Calculated properties

pristine Mo(110), surface Mo atom (bonded to 10 Mo, and to Zn of the adsorbate; level with the adsorbate-free surface's top heavy atom; one of 3 alike) beside intact adsorbed ZnEt2, at a coverage of 0.89/nm² | r2SCAN on r2SCAN+rVV10 geometries (remark: at best metastable, as a reacted form is lower) | Bader effective charge of molybdenum in the ground state: -0.02 e | QTAIM charge of Mo in the presence of the core hole, including the hole's charge: -0.47 e